Calculated properties

r2SCAN and HSE06 gives AlMo<sub>4</sub>S<sub>8</sub> (F-43m, cubic) a static dielectric constant of 10.0.
r2SCAN predicts that FeB-type TiSi (Pnma) (at 300 K) has a third-order force as a percentage of the second-order force for classical thermal displacements of 13, a percent 4-phonon contribution to τ⁻¹ of heat-carrying phonons of 2 and a coherences' conductivity κ<sub>C</sub> as a percentage of total lattice thermal conductivity of 0.00.